Relaxed structures from a DFT study of a free-standing (101) film of 6 cation layers cut from tetragonal (P42/nmc) ZrO2; indexed on a 3.6 × 3.6 × 5.2 Å cell, bare, doped with 1 Ba for Zr and 1 O vacancy per 45 Å² cell

They can include metastable forms, forms that only their symmetry keeps from distorting, and reference structures, such as a clean host or a free molecule. Many lattices were held, and may come from another functional. Learned potentials proposed many of the starting structures, and made any amorphous part.

A film (1 Ba, 47 O and 23 Zr atoms), relaxed in r2SCAN+rVV10:
71
Lattice="7.1895 0 0 3.5947 6.3247 0 0 0 30.6" pbc="T T F"
O 3.592 0.245 7.022
O 7.161 0.244 7.021
O 5.413 3.745 7.224
O 9.008 3.737 7.226
Zr 3.611 4.689 7.842
Zr 7.203 4.689 7.842
Zr 1.849 1.441 7.96
Zr 5.442 1.418 7.958
O 3.626 2.319 8.526
O 7.221 2.317 8.526
O 5.395 5.883 8.771
O 8.991 5.873 8.784
O 3.611 4.471 9.93
O 7.194 4.47 9.929
O 1.826 1.688 10.181
O 5.421 1.687 10.181
Zr 3.624 2.583 10.777
Zr 7.218 2.583 10.777
Zr 5.414 5.709 10.829
Zr 9.009 5.707 10.843
O 3.616 0.262 11.412
O 7.213 0.263 11.412
O 5.407 3.813 11.679
O 9.002 3.814 11.683
O 3.615 2.389 12.873
O 7.207 2.389 12.873
O 5.413 5.953 13.164
O 9.008 5.962 13.174
Zr 3.61 0.513 13.751
Zr 7.216 0.513 13.751
Zr 9.006 3.646 13.777
Zr 5.412 3.655 13.755
O 3.618 4.511 14.359
O 7.205 4.512 14.359
O 1.817 1.774 14.644
O 5.412 1.777 14.643
O 3.576 0.335 15.821
O 7.25 0.334 15.821
O 5.41 3.904 16.129
O 9.004 3.896 16.107
Zr 1.814 1.582 16.742
Zr 5.408 1.648 16.71
Zr 3.609 4.777 16.691
Zr 7.208 4.778 16.692
O 3.605 2.466 17.334
O 7.213 2.464 17.335
O 9.006 6.034 17.473
O 5.414 6.056 17.651
O 3.561 4.634 18.777
O 7.264 4.63 18.778
O 5.408 1.761 19.038
O 1.815 1.841 19.232
Zr 9.005 5.874 19.498
Zr 3.653 2.749 19.73
Zr 7.159 2.744 19.729
Zr 5.411 5.797 19.784
O 5.411 3.881 20.401
O 3.752 0.334 20.468
O 7.069 0.339 20.467
O 9.011 4.17 20.644
O 3.478 2.56 21.764
O 7.345 2.563 21.763
O 5.41 6.007 21.892
Zr 3.509 0.623 22.602
Zr 7.313 0.625 22.603
Zr 9.007 3.677 22.618
O 5.411 1.131 23.193
Ba 5.411 3.72 23.194
O 3.218 5.028 23.231
O 7.605 5.026 23.231
O 1.817 1.647 23.579

A film (1 Ba, 47 O and 23 Zr atoms), relaxed in r2SCAN+rVV10:
71
Lattice="7.1895 0 0 3.5947 6.3247 0 0 0 30.8" pbc="T T F"
O 3.629 0.276 7.001
O 7.25 0.268 6.999
O 5.397 3.758 7.209
O 8.993 3.777 7.196
Zr 3.606 4.715 7.821
Zr 7.208 4.717 7.819
Zr 1.769 1.438 7.935
Zr 5.359 1.475 7.945
O 3.579 2.346 8.511
O 7.189 2.345 8.502
O 9.009 5.908 8.749
O 5.418 5.898 8.762
O 3.612 4.5 9.909
O 7.207 4.499 9.909
O 1.789 1.699 10.171
O 5.39 1.719 10.153
Zr 3.584 2.609 10.765
Zr 7.188 2.612 10.751
Zr 5.394 5.735 10.826
Zr 8.987 5.722 10.803
O 3.609 0.29 11.388
O 7.177 0.28 11.411
O 5.397 3.831 11.657
O 9.003 3.84 11.654
O 7.217 2.418 12.841
O 3.581 2.411 12.863
O 5.4 5.995 13.127
O 8.983 5.942 13.159
Zr 3.607 0.523 13.732
Zr 7.18 0.534 13.707
Zr 5.397 3.658 13.737
Zr 8.984 3.698 13.762
O 3.629 4.552 14.334
O 7.158 4.527 14.352
O 1.781 1.768 14.605
O 5.42 1.786 14.582
O 3.694 0.338 15.8
O 7.105 0.343 15.834
O 9.002 4.026 16.024
O 5.372 3.841 16.117
Zr 1.764 1.548 16.625
Zr 5.401 1.594 16.701
Zr 3.619 4.771 16.666
Zr 7.168 4.756 16.74
O 3.498 2.494 17.227
O 7.267 2.545 17.176
O 5.435 5.999 17.432
O 8.929 6.008 17.71
O 5.418 2.14 18.828
O 3.788 4.624 18.832
O 6.966 4.563 18.941
O 1.721 1.654 18.957
Zr 3.507 2.639 19.407
Zr 5.354 5.947 19.636
Zr 7.206 2.593 19.66
Zr 8.999 5.697 19.767
O 3.652 0.572 20.075
O 7.068 0.462 20.222
O 9.074 3.743 20.4
O 4.244 2.737 21.282
O 6.933 2.896 21.602
O 5.592 5.542 21.646
O 8.676 5.791 21.92
Zr 3.689 0.973 22.239
Zr 8.72 3.814 22.646
Zr 5.345 3.71 22.828
O 2.051 1.854 22.945
Ba 7.145 0.531 23.233
O 3.438 4.332 23.385
O 4.954 1.799 23.549
O 7.122 4.163 23.801

A film (1 Ba, 47 O and 23 Zr atoms), relaxed in r2SCAN+rVV10:
71
Lattice="7.1895 0 0 3.5947 6.3247 0 0 0 31" pbc="T T F"
O 3.616 0.273 7.009
O 7.263 0.259 6.997
O 5.384 3.75 7.216
O 8.977 3.774 7.2
Zr 3.591 4.711 7.827
Zr 7.196 4.712 7.825
Zr 1.745 1.426 7.932
Zr 5.332 1.482 7.956
O 3.558 2.345 8.517
O 7.172 2.335 8.51
O 9.004 5.91 8.749
O 5.408 5.892 8.771
O 3.599 4.497 9.914
O 7.203 4.493 9.911
O 1.773 1.687 10.178
O 5.371 1.721 10.161
Zr 3.559 2.606 10.767
Zr 7.178 2.606 10.764
Zr 5.377 5.75 10.83
Zr 8.97 5.719 10.806
O 3.595 0.285 11.4
O 7.157 0.277 11.415
O 5.392 3.83 11.652
O 8.991 3.838 11.655
O 3.534 2.407 12.862
O 7.255 2.408 12.855
O 5.386 6.022 13.146
O 8.959 5.921 13.166
Zr 7.149 0.516 13.737
Zr 5.365 3.661 13.702
Zr 3.601 0.525 13.759
Zr 8.97 3.686 13.768
O 3.616 4.556 14.305
O 7.124 4.527 14.351
O 5.397 1.766 14.491
O 1.81 1.807 14.715
O 7.032 0.342 15.845
O 3.779 0.329 15.862
O 5.332 3.777 16.025
O 8.98 4.193 16.075
Zr 5.367 1.692 16.617
Zr 7.086 4.708 16.657
Zr 3.635 4.757 16.684
Zr 1.754 1.505 16.756
O 7.214 2.563 17.216
O 3.512 2.509 17.307
O 5.395 5.89 17.325
O 5.523 0.489 18.174
O 3.265 4.693 18.749
O 7.53 4.675 18.74
O 1.716 1.723 18.921
O 5.361 3.015 19.184
Zr 3.418 2.715 19.566
Zr 7.259 2.712 19.657
Zr 8.962 5.755 19.834
Ba 5.389 5.601 19.887
O 3.793 0.813 20.425
O 9.043 3.704 20.605
O 6.981 0.762 20.762
O 6.762 3.521 21.517
O 3.907 2.964 21.836
O 8.738 5.861 22.069
Zr 3.71 1.035 22.461
O 5.649 5.88 22.47
Zr 7.174 0.498 22.783
Zr 8.893 3.894 22.769
O 1.67 1.866 23.077
Zr 5.581 3.881 23.063
O 5.543 1.684 23.479
O 3.476 4.909 23.548
O 7.335 4.146 24.003

A film (1 Ba, 47 O and 23 Zr atoms), relaxed in r2SCAN+rVV10:
71
Lattice="7.1895 0 0 3.5947 6.3247 0 0 0 31" pbc="T T F"
O 7.316 0.249 6.99
O 3.639 0.271 7.023
O 5.426 3.739 7.224
O 9.01 3.775 7.202
Zr 3.626 4.708 7.834
Zr 7.235 4.703 7.831
Zr 1.785 1.406 7.929
Zr 5.366 1.489 7.963
O 7.211 2.318 8.521
O 3.593 2.352 8.513
O 9.052 5.91 8.749
O 5.434 5.88 8.779
O 3.627 4.492 9.927
O 7.244 4.488 9.907
O 1.821 1.678 10.18
O 5.399 1.719 10.164
Zr 3.595 2.604 10.77
Zr 7.22 2.596 10.764
Zr 5.414 5.746 10.837
Zr 9.016 5.713 10.808
O 3.638 0.265 11.419
O 7.198 0.288 11.401
O 5.432 3.825 11.653
O 9.009 3.831 11.659
O 3.552 2.402 12.857
O 7.273 2.401 12.865
O 5.409 6.016 13.148
O 9.029 5.914 13.169
Zr 3.649 0.508 13.742
Zr 5.435 3.655 13.701
Zr 7.196 0.521 13.763
Zr 9.019 3.679 13.77
O 7.183 4.551 14.307
O 3.676 4.519 14.353
O 5.405 1.76 14.494
O 1.806 1.799 14.719
O 3.772 0.334 15.849
O 7.022 0.323 15.865
O 5.467 3.77 16.028
O 9.009 4.186 16.078
Zr 5.433 1.685 16.618
Zr 3.714 4.701 16.661
Zr 7.164 4.749 16.687
Zr 1.856 1.5 16.76
O 3.587 2.557 17.22
O 7.287 2.503 17.31
O 5.404 5.884 17.327
O 5.279 0.486 18.179
O 3.27 4.67 18.744
O 7.536 4.688 18.752
O 1.895 1.718 18.925
O 5.439 3.012 19.192
Zr 7.382 2.71 19.571
Zr 3.54 2.708 19.663
Zr 9.027 5.751 19.839
Ba 5.411 5.596 19.89
O 7.009 0.807 20.429
O 8.947 3.7 20.61
O 3.82 0.756 20.768
O 4.034 3.514 21.526
O 6.891 2.957 21.837
O 9.255 5.855 22.075
Zr 7.093 1.029 22.466
O 5.158 5.873 22.473
Zr 3.629 0.489 22.789
Zr 9.105 3.887 22.775
O 1.94 1.86 23.085
Zr 5.223 3.874 23.067
O 5.261 1.677 23.485
O 7.329 4.9 23.553
O 3.471 4.14 24.01

A film (1 Ba, 47 O and 23 Zr atoms), relaxed in r2SCAN+rVV10:
71
Lattice="7.1895 0 0 3.5947 6.3247 0 0 0 30.7" pbc="T T F"
O 3.513 0.201 7.008
O 7.136 0.213 7.02
O 5.391 3.698 7.226
O 8.989 3.709 7.223
Zr 3.582 4.653 7.84
Zr 7.181 4.658 7.84
Zr 1.847 1.388 7.957
Zr 5.452 1.414 7.953
O 3.616 2.273 8.522
O 7.21 2.287 8.528
O 5.362 5.841 8.78
O 8.95 5.854 8.767
O 3.56 4.433 9.921
O 7.18 4.438 9.929
O 1.811 1.66 10.188
O 5.411 1.652 10.181
Zr 3.615 2.548 10.776
Zr 7.2 2.551 10.792
Zr 5.408 5.678 10.836
Zr 8.991 5.684 10.82
O 3.603 0.23 11.414
O 7.199 0.222 11.407
O 5.381 3.792 11.673
O 8.968 3.786 11.691
O 3.646 2.347 12.857
O 7.109 2.351 12.886
O 5.416 5.916 13.161
O 8.983 5.959 13.191
Zr 7.22 0.457 13.742
Zr 3.595 0.498 13.779
Zr 5.39 3.618 13.765
Zr 9.001 3.674 13.756
O 3.601 4.485 14.309
O 7.193 4.491 14.38
O 1.819 1.763 14.543
O 5.307 1.782 14.769
O 7.337 0.277 15.758
O 3.454 0.3 15.915
O 9.017 3.877 16.083
O 5.377 4.039 16.259
Zr 1.737 1.593 16.589
Zr 7.272 4.719 16.709
Zr 5.264 1.647 16.843
Zr 3.585 4.812 16.839
O 7.153 2.514 17.216
O 3.482 2.488 17.37
O 9.105 6.026 17.511
O 1.401 0.06 17.949
O 7.163 4.995 18.765
O 3.496 4.55 18.939
O 5.143 1.568 19.174
Zr 9.073 5.849 19.684
Ba 7.35 2.636 19.819
Zr 5.576 5.879 19.883
O 2.317 1.49 20.059
Zr 3.753 2.825 20.064
O 5.402 3.984 20.735
O 7.086 0.194 20.828
O 9.279 4.031 21.049
O 7.616 6.156 21.039
O 4.024 2.444 22.153
O 5.487 5.881 22.281
O 7.082 2.546 22.423
Zr 5.496 3.914 22.763
Zr 3.685 0.508 22.92
Zr 7.354 0.574 22.875
Zr 9.065 3.616 23
O 3.613 4.652 23.547
O 7.41 4.743 23.593
O 5.532 0.62 23.679
O 1.97 1.648 23.692

A film (1 Ba, 47 O and 23 Zr atoms), relaxed in r2SCAN+rVV10:
71
Lattice="7.1895 0 0 3.5947 6.3247 0 0 0 31.1" pbc="T T F"
O 0.132 0.221 6.979
O 3.598 0.276 7.052
O 5.366 3.7 7.243
O 8.952 3.792 7.211
Zr 7.184 4.692 7.847
Zr 1.705 1.364 7.935
Zr 3.575 4.703 7.855
Zr 5.274 1.533 7.988
O 7.159 2.304 8.536
O 3.502 2.356 8.551
O 9.023 5.911 8.745
O 5.389 5.864 8.795
O 7.15 4.477 9.921
O 3.646 4.483 9.951
O 1.739 1.623 10.215
O 5.34 1.752 10.169
Zr 3.503 2.574 10.791
Zr 7.168 2.581 10.809
Zr 8.939 5.713 10.77
Zr 5.345 5.729 10.874
O 3.595 0.294 11.382
O 7.092 0.271 11.434
O 8.97 3.802 11.539
O 5.416 3.825 11.78
O 3.403 2.394 12.924
O 7.392 2.36 12.928
O 8.896 5.816 13.107
O 5.365 6.196 13.159
Zr 8.938 3.724 13.663
Zr 7.063 0.43 13.753
Zr 3.615 0.486 13.758
Zr 5.301 3.58 13.834
O 3.575 4.617 14.275
O 5.383 1.631 14.382
O 7.096 4.541 14.413
O 1.879 2.594 15.274
O 0.324 0.399 15.837
O 3.241 0.436 15.797
O 5.256 3.789 15.991
O 8.94 5.111 16.396
Zr 7.001 4.732 16.599
Zr 3.648 4.768 16.824
Zr 1.75 1.537 16.927
Ba 5.363 1.369 16.95
O 7.359 2.88 17.528
O 5.509 5.775 17.678
O 3.34 2.822 17.823
O 3.26 5.525 18.713
O 7.433 4.97 19.13
O 1.546 1.563 19.195
O 5.562 1.518 19.569
Zr 7.227 2.965 19.707
Zr 5.347 5.875 19.77
Zr 3.604 2.554 19.92
O 5.172 3.893 19.967
Zr 9.04 5.865 20.166
O 9.226 3.711 20.624
O 3.422 0.596 20.711
O 0.18 0.032 21.093
O 7.073 2.941 21.773
O 3.884 2.643 22.134
O 8.745 5.66 22.248
O 5.771 5.517 22.629
Zr 3.668 0.724 22.802
Zr 8.995 3.597 22.874
Zr 0.115 0.174 23.06
Zr 5.736 3.529 23.158
O 1.785 1.553 23.438
O 5.609 1.403 23.7
O 3.506 4.634 23.76
O 7.453 3.896 24.121

A film (1 Ba, 47 O and 23 Zr atoms), relaxed in r2SCAN+rVV10:
71
Lattice="7.1895 0 0 3.5947 6.3247 0 0 0 31" pbc="T T F"
O 7.055 0.29 7.025
O 3.534 0.31 7.088
O 5.392 3.826 7.262
O 8.967 3.775 7.266
Zr 7.164 4.736 7.877
Zr 3.57 4.758 7.896
Zr 5.449 1.443 7.993
Zr 1.863 1.533 7.999
O 3.622 2.409 8.54
O 7.201 2.351 8.589
O 8.973 5.92 8.835
O 5.3 5.96 8.807
O 7.172 4.535 9.935
O 3.528 4.53 10.008
O 5.395 1.714 10.219
O 1.827 1.766 10.221
Zr 3.634 2.63 10.784
Zr 7.2 2.648 10.831
Zr 5.388 5.797 10.856
Zr 8.988 5.757 10.914
O 3.586 0.298 11.473
O 7.195 0.348 11.464
O 5.428 3.86 11.62
O 8.846 3.892 11.811
O 3.658 2.467 12.82
O 7.075 2.428 12.998
O 5.386 5.951 13.174
O 8.983 6.109 13.309
Zr 5.332 3.688 13.656
Zr 3.584 0.637 13.802
Zr 7.265 0.528 13.861
Zr 8.861 3.694 13.934
O 3.55 4.606 14.317
O 1.894 1.747 14.547
O 7.05 4.572 14.554
O 5.092 2.044 14.86
O 3.546 0.394 15.933
O 7.244 0.745 15.983
O 8.759 3.561 16.168
Zr 1.93 1.55 16.819
Zr 5.377 1.422 16.891
Ba 3.77 4.621 16.876
Zr 7.264 4.816 16.879
O 6.058 3.289 17.098
O 8.833 5.8 17.677
O 3.714 2.215 17.798
O 5.612 6.058 17.879
O 1.498 2.342 18.724
O 6.022 1.294 19.046
O 7.249 4.529 19.22
O 3.533 4.793 19.445
Zr 8.883 5.785 19.819
Zr 3.276 2.642 19.879
Zr 5.498 5.515 19.909
Zr 7.158 2.569 20.102
O 3.507 0.576 20.161
O 5.29 3.444 20.571
O 0.844 0.759 20.785
O 8.918 3.733 20.946
O 5.581 0.114 21.816
O 3.536 2.361 21.987
O 5.714 5.453 22.194
O 7.063 2.541 22.33
Zr 0.379 0.311 22.69
Zr 5.146 3.37 22.736
Zr 3.857 0.402 23.012
Zr 8.978 3.415 22.974
O 3.554 4.633 23.369
O 1.843 1.395 23.675
O 7.879 4.887 23.759
O 4.976 1.743 23.975

A film (1 Ba, 47 O and 23 Zr atoms), relaxed in r2SCAN+rVV10:
71
Lattice="7.1895 0 0 3.5947 6.3247 0 0 0 31" pbc="T T F"
O 3.456 0.291 7.023
O 7.142 0.317 7.098
O 5.376 3.776 7.274
O 8.994 3.833 7.266
Zr 3.574 4.738 7.883
Zr 7.173 4.764 7.901
Zr 1.857 1.439 7.994
Zr 5.466 1.545 8.004
O 7.223 2.418 8.544
O 3.611 2.35 8.593
O 5.386 5.92 8.843
O 8.896 5.968 8.809
O 3.578 4.539 9.938
O 7.132 4.535 10.015
O 1.803 1.717 10.223
O 5.429 1.771 10.224
Zr 3.61 2.649 10.834
Zr 7.235 2.635 10.789
Zr 5.4 5.761 10.92
Zr 8.987 5.8 10.859
O 7.186 0.299 11.479
O 3.606 0.356 11.465
O 9.03 3.863 11.626
O 5.257 3.896 11.813
O 7.256 2.471 12.825
O 3.489 2.432 13.002
O 8.982 5.957 13.176
O 5.395 6.11 13.31
Zr 8.933 3.691 13.66
Zr 7.184 0.638 13.803
Zr 3.673 0.536 13.867
Zr 5.274 3.697 13.936
O 7.152 4.607 14.324
O 5.497 1.751 14.552
O 3.462 4.579 14.553
O 1.51 2.04 14.857
O 7.147 0.4 15.936
O 3.655 0.751 15.988
O 5.168 3.567 16.17
Zr 5.531 1.555 16.821
Zr 1.787 1.427 16.892
Ba 7.367 4.628 16.881
Zr 3.674 4.822 16.88
O 2.464 3.297 17.093
O 5.242 5.806 17.679
O 7.314 2.221 17.801
O 9.211 6.065 17.881
O 5.096 2.35 18.725
O 2.432 1.3 19.046
O 3.657 4.534 19.22
O 7.131 4.8 19.45
Zr 5.291 5.79 19.821
Zr 6.873 2.648 19.88
Zr 9.096 5.521 19.91
Zr 3.566 2.575 20.103
O 7.106 0.581 20.164
O 8.888 3.449 20.572
O 4.444 0.767 20.786
O 5.325 3.74 20.947
O 1.99 0.123 21.816
O 7.133 2.369 21.988
O 9.311 5.459 22.194
O 3.471 2.547 22.332
Zr 3.976 0.318 22.69
Zr 8.743 3.377 22.737
Zr 0.264 0.41 23.011
Zr 5.386 3.422 22.975
O 7.151 4.64 23.37
O 5.44 1.401 23.676
O 4.286 4.895 23.757
O 1.382 1.751 23.977

A film (1 Ba, 47 O and 23 Zr atoms), relaxed in r2SCAN+rVV10:
71
Lattice="7.1895 0 0 3.5947 6.3247 0 0 0 31.1" pbc="T T F"
O 3.798 0.325 6.985
O 7.186 0.427 7.206
O 5.315 3.964 7.236
O 8.987 3.792 7.317
Zr 3.587 4.789 7.911
Zr 7.149 4.845 7.943
Zr 5.29 1.439 7.999
Zr 1.617 1.708 8.079
O 7.043 2.583 8.575
O 3.575 2.392 8.667
O 5.515 6.041 8.814
O 8.9 5.95 8.862
O 3.542 4.625 9.956
O 7.232 4.596 10.133
O 1.672 1.892 10.19
O 5.389 1.692 10.294
Zr 5.378 5.8 10.838
Zr 3.576 2.664 10.86
Zr 7.076 2.674 10.905
Zr 8.95 5.806 10.947
O 3.477 0.506 11.428
O 7.236 0.376 11.497
O 5.259 3.89 11.63
O 9.115 3.845 11.851
O 6.927 2.514 12.997
O 8.916 6.214 13.082
O 3.848 2.455 13.191
O 5.442 5.877 13.171
Zr 7.224 0.522 13.736
Zr 3.54 0.514 13.841
Zr 5.373 3.843 13.802
Zr 9.015 3.695 13.92
O 7.259 4.667 14.372
O 3.53 4.788 14.363
O 1.708 1.699 14.533
O 6.366 0.986 15.429
O 3.771 0.82 15.876
O 5.15 3.404 15.919
O 9.204 3.675 16.06
O 4.916 6.093 16.594
Zr 1.946 1.668 16.712
Zr 3.639 4.598 16.922
Zr 5.409 1.604 17.046
Ba 7.103 4.787 16.967
O 7.386 2.288 17.643
O 3.556 2.526 17.803
O 9.255 5.889 17.849
O 4.148 4.761 18.938
O 1.997 1.13 19.258
O 5.536 1.759 19.275
O 7.007 4.418 19.506
Zr 7.506 2.372 19.772
Zr 9.245 5.609 19.895
Zr 3.707 2.355 20.039
O 2.072 3.619 20.126
Zr 5.504 5.557 20.24
O 3.972 0.249 20.721
O 7.218 0.371 20.7
O 4.905 3.682 21.181
O 7.364 2.616 21.921
O 3.016 2.05 22.095
O 9.259 5.474 22.318
O 5.473 5.858 22.377
Zr 3.919 0.186 22.796
Zr 7.27 0.746 22.811
Zr 5.481 3.656 23.088
Zr 9.109 3.404 23.186
O 5.411 1.527 23.475
O 7.253 4.606 23.741
O 3.732 4.013 23.947
O 1.221 1.743 24.115

A film (1 Ba, 47 O and 23 Zr atoms), relaxed in r2SCAN+rVV10:
71
Lattice="7.1895 0 0 3.5947 6.3247 0 0 0 31.1" pbc="T T F"
O 0.189 0.315 6.981
O 3.575 0.418 7.204
O 8.895 3.954 7.234
O 5.376 3.784 7.315
Zr 3.54 4.836 7.94
Zr 7.167 4.78 7.907
Zr 1.679 1.43 7.995
Zr 5.196 1.699 8.076
O 3.433 2.574 8.571
O 7.153 2.382 8.665
O 9.094 6.033 8.809
O 5.288 5.942 8.861
O 7.122 4.617 9.952
O 3.62 4.588 10.131
O 5.25 1.883 10.189
O 1.778 1.685 10.292
Zr 8.955 5.792 10.834
Zr 3.463 2.666 10.901
Zr 7.153 2.656 10.859
Zr 5.338 5.8 10.945
O 7.056 0.498 11.424
O 3.623 0.367 11.495
O 8.836 3.884 11.628
O 5.505 3.839 11.849
O 3.314 2.507 12.993
O 5.304 6.206 13.083
O 7.427 2.449 13.187
O 9.021 5.872 13.167
Zr 3.614 0.517 13.732
Zr 7.118 0.51 13.839
Zr 8.952 3.839 13.799
Zr 5.404 3.694 13.917
O 3.647 4.661 14.372
O 7.11 4.784 14.359
O 5.286 1.696 14.53
O 2.757 0.984 15.427
O 7.35 0.815 15.873
O 8.727 3.4 15.92
O 5.594 3.674 16.059
O 8.493 6.09 16.599
Zr 5.522 1.666 16.708
Zr 7.217 4.594 16.927
Zr 1.798 1.601 17.043
Ba 3.492 4.784 16.968
O 3.776 2.286 17.643
O 7.131 2.519 17.802
O 5.645 5.885 17.852
O 7.728 4.751 18.942
O 5.574 1.127 19.266
O 1.924 1.759 19.273
O 3.397 4.417 19.508
Zr 3.893 2.368 19.775
Zr 5.629 5.604 19.898
Zr 7.285 2.353 20.04
O 5.649 3.615 20.128
Zr 9.082 5.554 20.244
O 0.361 0.248 20.725
O 3.603 0.366 20.701
O 8.485 3.678 21.185
O 3.753 2.611 21.923
O 6.596 2.049 22.1
O 5.646 5.471 22.323
O 9.05 5.857 22.38
Zr 0.306 0.184 22.8
Zr 3.657 0.742 22.814
Zr 9.055 3.652 23.094
Zr 5.496 3.4 23.19
O 1.799 1.524 23.481
O 3.639 4.602 23.743
O 7.308 4.012 23.953
O 4.798 1.74 24.119

A film (1 Ba, 47 O and 23 Zr atoms), relaxed in r2SCAN+rVV10:
71
Lattice="7.1895 0 0 3.5947 6.3247 0 0 0 31.3" pbc="T T F"
O 3.835 0.285 6.991
O 5.077 4.353 7.166
O 8.78 3.631 7.306
O 7.066 0.421 7.642
Zr 6.887 4.901 7.887
Zr 3.31 4.607 8.045
Zr 5.172 1.209 8.253
Zr 1.393 1.79 8.274
O 3.526 2.475 8.72
O 6.687 2.752 8.725
O 8.666 5.618 8.99
O 5.783 6.172 9.16
O 3.573 4.71 10.074
O 1.498 2.33 10.186
O 5.214 1.363 10.402
Zr 3.449 2.552 10.975
O 7.241 4.607 10.96
Zr 6.855 2.515 11.089
Zr 5.369 5.565 11.137
Zr 9.049 5.6 11.127
O 7.323 0.427 11.672
O 5.119 3.549 11.744
O 2.945 0.815 11.875
O 2.352 3.89 12.206
O 5.229 0.112 13.034
O 7.131 2.572 13.112
O 5.321 5.49 13.404
O 3.834 2.456 13.827
Zr 7.179 0.388 13.902
Zr 3.418 0.388 14.02
Zr 5.529 3.482 14.118
Zr 9.053 3.465 14.194
O 7.389 4.672 14.594
O 1.656 1.447 14.65
O 3.136 4.987 14.892
O 6.228 1.527 15.301
O 3.704 0.82 16.147
O 5.096 3.53 16.129
O 1.957 3.387 16.367
O 4.727 6.14 16.767
Zr 5.412 1.546 17.135
Zr 3.53 4.582 17.078
Ba 7.059 4.76 17.129
Zr 1.983 1.527 17.174
O 9.2 5.882 17.779
O 7.268 2.247 18.07
O 3.867 2.676 18.118
O 2.5 0.732 19.042
O 3.872 5.097 19.318
O 5.532 1.241 19.716
O 7.198 4.676 19.691
Zr 9.136 5.49 20.05
Zr 7.143 2.616 20.121
O 1.959 3.308 20.125
Zr 3.652 2.132 20.189
Zr 5.481 5.595 20.452
O 5.302 3.478 20.894
O 0.716 0.924 21.07
O 3.726 0.281 21.29
O 9.734 5.361 22.062
O 3.417 2.573 22.284
O 7.252 2.879 22.526
O 5.371 5.518 22.64
Zr 7.343 0.764 22.984
Zr 5.141 3.424 23.026
Zr 3.504 0.463 23.286
Zr 9.137 3.787 23.379
O 5.421 1.394 23.638
O 1.794 1.476 24.003
O 7.795 5.109 24.108
O 3.687 4.077 24.309

A film (1 Ba, 47 O and 23 Zr atoms), relaxed in r2SCAN+rVV10:
71
Lattice="7.1895 0 0 3.5947 6.3247 0 0 0 31.2" pbc="T T F"
O 3.333 0.195 7.005
O 7.134 0.295 7.15
O 5.342 3.693 7.313
O 8.98 3.811 7.265
Zr 3.538 4.684 7.907
Zr 7.153 4.711 7.932
Zr 1.83 1.339 7.994
Zr 5.489 1.564 8.063
O 3.567 2.27 8.622
O 7.237 2.407 8.599
O 8.853 5.929 8.799
O 5.362 5.853 8.878
O 3.57 4.482 9.963
O 7.106 4.488 10.05
O 5.42 1.757 10.234
O 1.758 1.62 10.289
Zr 3.549 2.571 10.848
Zr 8.944 5.712 10.829
Zr 7.222 2.59 10.892
Zr 5.371 5.735 10.953
O 3.613 0.327 11.443
O 7.105 0.243 11.513
O 8.995 3.801 11.61
O 5.331 3.824 11.841
O 3.398 2.388 13.004
O 7.38 2.374 12.992
O 8.893 5.813 13.173
O 5.378 6.199 13.225
Zr 8.95 3.725 13.732
Zr 7.066 0.423 13.814
Zr 3.622 0.491 13.833
Zr 5.303 3.574 13.901
O 3.579 4.622 14.344
O 5.394 1.627 14.451
O 7.096 4.538 14.48
O 1.876 2.597 15.345
O 0.329 0.397 15.904
O 3.246 0.437 15.868
O 5.254 3.784 16.056
O 8.943 5.111 16.464
Zr 7.003 4.726 16.659
Zr 3.65 4.766 16.895
Ba 5.367 1.367 17.022
Zr 1.751 1.535 16.994
O 7.361 2.882 17.599
O 5.514 5.769 17.743
O 3.343 2.821 17.892
O 3.263 5.525 18.782
O 7.435 4.97 19.207
O 1.548 1.561 19.261
O 5.565 1.515 19.641
Zr 7.23 2.965 19.781
Zr 5.351 5.872 19.834
Zr 3.606 2.551 19.99
O 5.175 3.891 20.037
Zr 9.044 5.864 20.238
O 9.229 3.708 20.695
O 3.421 0.595 20.785
O 0.187 0.027 21.164
O 7.076 2.94 21.846
O 3.889 2.642 22.206
O 8.749 5.66 22.319
O 5.775 5.517 22.715
Zr 3.673 0.723 22.877
Zr 9.001 3.597 22.949
Zr 0.122 0.173 23.131
Zr 5.741 3.526 23.232
O 1.79 1.555 23.511
O 5.613 1.401 23.773
O 3.507 4.633 23.835
O 7.459 3.893 24.195
